At the a hydrogen-like model (on r2SCAN's band mass) level, Si on Al's site in InAl4N5 [Cmc21] (remark: a hydrogen-like estimate) shows a HSE06 depth of the Si donor level below the CBM of 0.05 eV and an ionisation energy of the defect's deepest level with respect to the nearer band edge (HSE06) of 0.05 eV.